Calculated properties

[DFT-r2SCAN] amorphous InGaZnO4 cooled from the melt at 3 K/ps, Ga atom (bonded to 4 O; to 5 O without the defect; 2.46 Å from the defect) at an O vacancy holding one H (charge -1; as H on metal; the missing O was bonded to 2 Ga and 2 Zn; nearest metals Ga at 1.6 Å, Zn at 1.7 Å, Zn at 2.0 Å, Ga at 2.5 Å and Zn at 3.4 Å) (remark: not checked against measurements; a learned potential made the glass; it may ionize in a larger cell; metals trap two of the electrons, and in HSE06 such forms are almost never as stable as charge +1; without the cell's charged background, about 0.2 eV higher per unit of positive charge; with the core hole its sign may differ): initial-state Ga 1s binding-energy shift (relative to its element's mean in the defect-free film) = 0.16 eV, initial-state Ga 1s binding-energy shift (relative to the same atom without the defect) = 0.23 eV
[DFT-r2SCAN] GaN, complex of Be substituting for Ga and B substituting for Ga (Be_{Ga}–B_{Ga}), charge 0, Cs symmetry, local vibrational mode: the 10th highest of 11, in a phonon gap: share of the mode's kinetic energy (on an N 1.70 Å from the defect's Be) = 0.03, share of the mode's kinetic energy (on an N 1.69 Å from the defect's Be) = 0.02, share of the mode's kinetic energy (on an N 1.71 Å from the defect's Be) = 0.02, angle of the motion from the c axis (for the defect's Be) = 2 degrees
[optB88-vdW on rev-vdW-DF2 geometries] bare Nb(110), ordered monolayer of the phosphonic acid C8H19O3P (R-PO(OH)2 → RPO3H* + ½ H2, R = octyl), 5.21 molecules per nm², 2 per cell (remark: not checked against measurements): reaction energy per molecule (from the uncoated surface and the gas, negative if favourable) = -3.94 eV
[r²SCAN molecular dynamics] WSe2, selenium recoil atom, 2H phase, W coordination 3, 150 atoms, 0 K, r2SCAN+rVV10 a and c, recoil ~3° from the direction of one bond, toward the neighbour, 3° from the nearest bond, polar angle 46° from c, impact parameter 0.1 Å relative to the W atom 2.5 Å ahead, one trajectory, recoil energy 35.7 eV: kinetic energy of the struck atom (at 63.45 fs) = 6.27 eV, kinetic energy of the struck atom (at 93.94 fs) = 2.69 eV, kinetic energy of the struck atom (at 137.82 fs) = 0.37 eV, kinetic energy of the struck atom (at 208.29 fs) = 1.14 eV, kinetic energy of the struck atom (at 310.75 fs) = 0.64 eV, kinetic energy of the struck atom (at 465.52 fs) = 0.81 eV
[RPBE] In diffusion along the Rh(111)/Ti-terminated TiN(111) coincidence interface, coincidence-site match of 16:13 surface cells, θ = 13.9°, TiN strain -0.4%, -0.4% (remark: the same calculation in r2SCAN missed its lab check; an idealized interface; metastable, as the host can rebuild around the defect): activation energy including any defect formation (along [-101]) = 2.92 eV, activation energy including any defect formation (along [1-21]) = 2.92 eV, activation energy in the easiest direction minus the bulk's = -0.25 eV, activation energy in the easiest direction minus the bulk's, plus the segregation energy = -0.52 eV
[DFT-PBEsol] Cu-for-Ir substitution at the metastable form of the commensurate interface of IrAl(110) with O-terminated low-quartz SiO2(0001), one impurity atom per 1.27 nm², near-coincidence match of 10:6 surface cells, in-plane rotation 0°, misfit accommodated by straining SiO2 1.4% and -0.6% (remark: the same calculation in r2SCAN missed its lab check; an idealized interface, with no sites tried inside the SiO2; the partner has distorted; the clean interface may be only metastable; the conductor would break within itself first; the fracture surfaces are metastable; the bare oxygen-rich face may have a lower form): Rice-Wang change in the work of separation per solute atom (negative if embrittling) (solute on the IrAl fracture surface) = 0.21 eV
[PBEsol on HSE06 geometries] monoclinic Ga2O3, complex of N substituting for O and Mg substituting for Ga (N_{O}–Mg_{Ga}), charge +3, spin 1/2, on the O site with 3 Ga at a mean 1.91 Å and the Ga site with 6 O at a mean 2.00 Å, about C1 symmetry, nucleus: N with 2 O at 1.34 Å and 1 Ga at 2.17 Å, part of the defect and with the most spin: isotropic ¹⁴N hyperfine coupling a = 27.9 MHz, axial ¹⁴N hyperfine coupling b (A∥ = a + 2b) = 33.5 MHz, quadrupole coupling eQVzz/h of ¹⁴N = 4.40 MHz, net spin on the atom (in its Voronoi cell) = 0.567 electrons
[ωB97M-V/SMD//B3LYP-D4] reaction of H3O⁺(aq) with the SiO2 model cluster Si(OSiH3)F2-OSiH3 that hydrolyzes the Si–O bond, 1 M etchant, 2 more waters treated explicitly, associative channel (remark: this method missed its lab check; probably too high, as the hydronium must stay beside the bond): electronic energy of the third transition state relative to the separated reactants (Si-O breaks and H transfer) = 26.3 kJ/mol, electronic energy of the product complex relative to the separated reactants = -8.9 kJ/mol
[r²SCAN + T-matrix and Boltzmann transport] diamond cubic Si (Fd-3m), Se on Si's site, neutral (remark: this method missed its lab check; rough, as it's largely extrapolated to long waves; rough, as its electronic state depends on the k-points; sensitive to a small gap between the defect's levels): lattice thermal conductivity at 300 K (1e21 defects/cm³) = 23.0 W/(m K)
[DFT-r2SCAN] amorphous In-Ga-Zn oxide (In:Ga:Zn = 3:2:1), In atom (bonded to 5 O; 3.20 Å from the defect) at an O vacancy (charge +2; the missing O was bonded to 2 In, 1 Ga and 1 Zn; nearest metals In at 2.5 Å, Zn at 2.5 Å, In at 2.6 Å, Ga at 3.1 Å and Ga at 3.1 Å) (remark: not checked against measurements; a learned potential made the glass; without the cell's charged background, about 0.2 eV higher per unit of positive charge; with the core hole its sign may differ): initial-state In 1s binding-energy shift (relative to its element's mean in the defect-free film) = -0.10 eV, initial-state In 1s binding-energy shift (relative to the same atom without the defect) = -0.24 eV
[DFT-HSE06] PbZrO3 (Pbam), Mo substituting for Zr (Mo_{Zr}): zero phonon line (hole capture at charge +1) = 2.02 eV, relaxation energy (hole capture at charge +1) = 1.00 eV, mean phonon energy (hole capture at charge +1) = 72 meV, classical barrier to nonradiative capture (hole capture at charge +1) = 0.26 eV, emission peak if radiative (hole capture at charge +1) = 1.02 eV, emission width at 300 K (hole capture at charge +1) = 0.67 eV
[DFT-r2SCAN] grain-boundary diffusion of Au along the Σ11 (113)[1-10] symmetric tilt boundary of fcc Cu (remark: this method missed its lab check): activation energy including any defect formation (along [1-10]) = 1.33 eV, activation energy including any defect formation (along [33-2]) = 1.82 eV, activation energy in the easiest direction minus the bulk's = -0.46 eV, activation energy in the easiest direction minus the bulk's, plus the segregation energy = -0.72 eV